First-principles data

Compound  Space group  Functional  Result
H8SiBC4N  P-1  the Bethe-Salpeter equation (on r2SCAN's bands)  Bethe-Salpeter binding energy Eb of the first singlet exciton 0.674 eV; E(first bright exciton) − E(S1) 0.000 meV; offset above S1 of the lowest singlet exciton that is not optically dark 0.000 meV; total oscillator strength per unit volume of the lowest-energy bright exciton 0.83 per nm³; f_osc (first bright exciton, optimal polarization) 2.5 per nm³; energy of the lowest singlet exciton relative to the lowest triplet 979.3 meV
LaIr2Sn2  P4/nmm  DFT (r2SCAN)  theoretical bandgap 0.00 eV
VO2F  P2_1/c, no. 14  DD-RSH-CAM  theoretical bandgap 4.88 eV
Zn8Bi3Sb13  P1, no. 1  r2SCAN+rVV10  mean atomic volume 31.4 Å^3/atom
La2AsCl2  R-3m, no. 166  Meep, on r2SCAN  WGP ER (λ = 193 nm) 33.7 dB; WGP transmittance at 193 nm 28 %
CuIn8O8  Fm-3m, no. 225  DFT (r2SCAN)  E_f -1.39 eV per atom
Zr2CO  I41/amd  anisotropic Eliashberg theory in r2SCAN  anisotropic Migdal–Eliashberg critical temperature Tc calculated with r²SCAN 7.4 K
(11-20)-oriented Nb4As3Se surface  P-6m2, no. 187  DFT (r2SCAN)  E_vac − EF 4.21 eV